r²SCAN predicts that ZrTi<sub>2</sub>Ni<sub>3</sub>PdAs<sub>4</sub> (space group Pm) (remark: metallic, and in good metals electrons carry most of the heat) has a bulk-to-shear modulus ratio of 2.15, a longitudinal wave velocity of 5.62 km/s, a v<sub>t</sub> of 3.01 km/s, an average acoustic velocity of 3.37 km/s, a Debye temperature (Θ<sub>D</sub>) of 401 K and an amorphous limit of the lattice thermal conductivity of 1.0 W/(m K).

r²SCAN predicts that WRuZn (space group P4/nmm) (remark: metallic, and in good metals electrons carry most of the heat) has a bulk-to-shear modulus ratio of 2.06, a longitudinal wave velocity of 5.27 km/s, a v<sub>t</sub> of 2.86 km/s, an average acoustic velocity of 3.19 km/s, a Debye temperature (Θ<sub>D</sub>) of 390 K and an amorphous limit of the lattice thermal conductivity of 1.0 W/(m K).

r²SCAN gives ScHfGa<sub>4</sub> (space group Immm) (remark: metallic, and in good metals electrons carry most of the heat) a bulk-to-shear modulus ratio of 1.92, a longitudinal wave velocity of 4.73 km/s, a v<sub>t</sub> of 2.62 km/s, an average acoustic velocity of 2.92 km/s, a Debye temperature (Θ<sub>D</sub>) of 337 K and an amorphous limit of the lattice thermal conductivity of 0.83 W/(m K).

r²SCAN+U gives Sr<sub>12</sub>Mn<sub>6</sub>O<sub>23</sub> (space group P-1) a bulk-to-shear modulus ratio of 1.65, a longitudinal wave velocity of 6.53 km/s, a v<sub>t</sub> of 3.78 km/s, an average acoustic velocity of 4.20 km/s, a Debye temperature (Θ<sub>D</sub>) of 528 K and an amorphous limit of the lattice thermal conductivity of 1.4 W/(m K).

r²SCAN predicts that SrB<sub>2</sub>S<sub>4</sub> (space group R-3) has a bulk-to-shear modulus ratio of 2.70, a longitudinal wave velocity of 4.17 km/s, a v<sub>t</sub> of 2.08 km/s, an average acoustic velocity of 2.33 km/s, a Debye temperature (Θ<sub>D</sub>) of 245 K and an amorphous limit of the lattice thermal conductivity of 0.58 W/(m K).

r²SCAN+rVV10 predicts that Ag<sub>3</sub>TaS<sub>4</sub> (space group P-43m) has a bulk-to-shear modulus ratio of 2.44, a longitudinal wave velocity of 2.88 km/s, a v<sub>t</sub> of 1.48 km/s, an average acoustic velocity of 1.66 km/s, a Debye temperature (Θ<sub>D</sub>) of 165 K and an amorphous limit of the lattice thermal conductivity of 0.36 W/(m K).

r²SCAN predicts that K3(B12H12)Br (space group R-3m) has a bulk-to-shear modulus ratio of 1.64, a longitudinal wave velocity of 4.32 km/s, a v<sub>t</sub> of 2.50 km/s, an average acoustic velocity of 2.78 km/s, a Debye temperature (Θ<sub>D</sub>) of 368 K and an amorphous limit of the lattice thermal conductivity of 1.0 W/(m K).

r²SCAN+rVV10 gives YInTeS (space group R3m) a bulk-to-shear modulus ratio of 1.93, a longitudinal wave velocity of 3.25 km/s, a v<sub>t</sub> of 1.80 km/s, an average acoustic velocity of 2.00 km/s, a Debye temperature (Θ<sub>D</sub>) of 193 K and an amorphous limit of the lattice thermal conductivity of 0.40 W/(m K).

r²SCAN+rVV10 predicts that C<sub>12</sub>H<sub>12</sub>BiBr<sub>3</sub>N<sub>2</sub> (space group P-1) has a bulk-to-shear modulus ratio of 2.17, a longitudinal wave velocity of 3.00 km/s, a v<sub>t</sub> of 1.60 km/s, an average acoustic velocity of 1.79 km/s, a Debye temperature (Θ<sub>D</sub>) of 228 K and an amorphous limit of the lattice thermal conductivity of 0.63 W/(m K).

r²SCAN predicts that Ca2CoZnN (space group P4/mmm) (remark: metallic, and in good metals electrons carry most of the heat) has a bulk-to-shear modulus ratio of 1.63, a longitudinal wave velocity of 5.59 km/s, a v<sub>t</sub> of 3.25 km/s, an average acoustic velocity of 3.60 km/s, a Debye temperature (Θ<sub>D</sub>) of 410 K and an amorphous limit of the lattice thermal conductivity of 0.98 W/(m K).

r²SCAN+rVV10 gives monoclinic C2H7AgN6O (space group P21/c, no. 14) a bulk-to-shear modulus ratio of 2.44, a longitudinal wave velocity of 4.01 km/s, a v<sub>t</sub> of 2.07 km/s, an average acoustic velocity of 2.31 km/s, a Debye temperature (Θ<sub>D</sub>) of 333 K and an amorphous limit of the lattice thermal conductivity of 1.1 W/(m K).

r²SCAN gives Sc7Zr2 (space group Cmcm) (remark: metallic, and in good metals electrons carry most of the heat) a bulk-to-shear modulus ratio of 1.75, a longitudinal wave velocity of 5.49 km/s, a v<sub>t</sub> of 3.12 km/s, an average acoustic velocity of 3.47 km/s, a Debye temperature (Θ<sub>D</sub>) of 356 K and an amorphous limit of the lattice thermal conductivity of 0.78 W/(m K).

r²SCAN+rVV10 gives K<sub>2</sub>AgBi (space group Cmcm) a bulk-to-shear modulus ratio of 2.03, a longitudinal wave velocity of 2.59 km/s, a v<sub>t</sub> of 1.41 km/s, an average acoustic velocity of 1.57 km/s, a Debye temperature (Θ<sub>D</sub>) of 143 K and an amorphous limit of the lattice thermal conductivity of 0.28 W/(m K).

r²SCAN predicts that VIr2Pt (space group Ama2) (remark: metallic, and in good metals electrons carry most of the heat) has a bulk-to-shear modulus ratio of 2.01, a longitudinal wave velocity of 5.37 km/s, a v<sub>t</sub> of 2.94 km/s, an average acoustic velocity of 3.28 km/s, a Debye temperature (Θ<sub>D</sub>) of 404 K and an amorphous limit of the lattice thermal conductivity of 1.1 W/(m K).

r²SCAN gives La<sub>3</sub>ZnSn<sub>3</sub> (space group C2/m) (remark: metallic, and in good metals electrons carry most of the heat) a bulk-to-shear modulus ratio of 1.82, a longitudinal wave velocity of 3.87 km/s, a v<sub>t</sub> of 2.18 km/s, an average acoustic velocity of 2.42 km/s, a Debye temperature (Θ<sub>D</sub>) of 234 K and an amorphous limit of the lattice thermal conductivity of 0.48 W/(m K).

r²SCAN predicts that Y<sub>6</sub>GaSi<sub>2</sub> (space group Immm) (remark: metallic, and in good metals electrons carry most of the heat) has a bulk-to-shear modulus ratio of 1.56, a longitudinal wave velocity of 4.97 km/s, a v<sub>t</sub> of 2.92 km/s, an average acoustic velocity of 3.24 km/s, a Debye temperature (Θ<sub>D</sub>) of 326 K and an amorphous limit of the lattice thermal conductivity of 0.69 W/(m K).

r²SCAN gives La<sub>3</sub>Pt<sub>2</sub>Zn<sub>4</sub> (space group C2/m) (remark: metallic, and in good metals electrons carry most of the heat) a bulk-to-shear modulus ratio of 4.20, a longitudinal wave velocity of 3.34 km/s, a v<sub>t</sub> of 1.42 km/s, an average acoustic velocity of 1.61 km/s, a Debye temperature (Θ<sub>D</sub>) of 169 K and an amorphous limit of the lattice thermal conductivity of 0.43 W/(m K).

r²SCAN+rVV10 predicts that CdBeTe<sub>2</sub> (space group I-42d) has a bulk-to-shear modulus ratio of 2.09, a longitudinal wave velocity of 3.85 km/s, a v<sub>t</sub> of 2.08 km/s, an average acoustic velocity of 2.32 km/s, a Debye temperature (Θ<sub>D</sub>) of 228 K and an amorphous limit of the lattice thermal conductivity of 0.49 W/(m K).

r²SCAN gives K2UTcO6 (space group Fm-3m) a bulk-to-shear modulus ratio of 1.94, a longitudinal wave velocity of 6.72 km/s, a v<sub>t</sub> of 3.72 km/s, an average acoustic velocity of 4.14 km/s, a Debye temperature (Θ<sub>D</sub>) of 515 K and an amorphous limit of the lattice thermal conductivity of 1.4 W/(m K).

r²SCAN+U predicts that BaMnCr2O8 (space group P-3m1) has a bulk-to-shear modulus ratio of 2.56, a longitudinal wave velocity of 5.05 km/s, a v<sub>t</sub> of 2.56 km/s, an average acoustic velocity of 2.87 km/s, a Debye temperature (Θ<sub>D</sub>) of 340 K and an amorphous limit of the lattice thermal conductivity of 0.90 W/(m K).

r²SCAN gives BaAu2Ga5 (space group C2/m) (remark: metallic, and in good metals electrons carry most of the heat) a bulk-to-shear modulus ratio of 2.55, a longitudinal wave velocity of 3.42 km/s, a v<sub>t</sub> of 1.74 km/s, an average acoustic velocity of 1.95 km/s, a Debye temperature (Θ<sub>D</sub>) of 211 K and an amorphous limit of the lattice thermal conductivity of 0.51 W/(m K).

r²SCAN+U predicts that MgMn<sub>2</sub>WO<sub>6</sub> (space group P2<sub>1</sub>/c) has a bulk-to-shear modulus ratio of 2.01, a longitudinal wave velocity of 6.46 km/s, a v<sub>t</sub> of 3.53 km/s, an average acoustic velocity of 3.94 km/s, a Debye temperature (Θ<sub>D</sub>) of 531 K and an amorphous limit of the lattice thermal conductivity of 1.5 W/(m K).

r²SCAN+U gives triple perovskite Ba<sub>3</sub>CoNb<sub>2</sub>O<sub>9</sub> a bulk-to-shear modulus ratio of 1.90, a longitudinal wave velocity of 6.23 km/s, a v<sub>t</sub> of 3.46 km/s, an average acoustic velocity of 3.86 km/s, a Debye temperature (Θ<sub>D</sub>) of 479 K and an amorphous limit of the lattice thermal conductivity of 1.3 W/(m K).

r²SCAN+U gives NiVO<sub>4</sub> (space group Cm) a bulk-to-shear modulus ratio of 2.26, a longitudinal wave velocity of 6.22 km/s, a v<sub>t</sub> of 3.28 km/s, an average acoustic velocity of 3.67 km/s, a Debye temperature (Θ<sub>D</sub>) of 508 K and an amorphous limit of the lattice thermal conductivity of 1.5 W/(m K).